Calculations on gaseous Al(OEt)2⁺ (singlet, rearranged, cation of: diethoxoaluminium) with ωB97X-D3(BJ) yield a shortest Al–O interatomic distance of 1.612 Å.